Calculated properties

| compound | symmetry | method | remark | result |
|---|---|---|---|---|
| ScTi3Co2Ni6 | Cm | r2SCAN | - | conventional-cell β 108.9 deg; Ni–neighbour distance averaged over the 6 closest atoms 2.361 Å |
| Cu2CoIrS4 | Pm, No. 6 | r2SCAN | doubtful | conventional-cell β 107.0 deg |